Simulation summary

beryllium in place of an copper atom in amorphous Cu50Ta50, average over sites | r2SCAN (remark: a learned potential made the glass) | magnetic moment of Be: 0 μB | distance from Be to its nearest atom: 2.27 Å